Simulation summary

## In4Ag3Ba (P4/mmm), Al dopant on an In site (AlIn), x_Al = 25%
OFR2 results
electronic density of states near the Fermi level (within about 0.4 eV): 0.434 states/eV per atom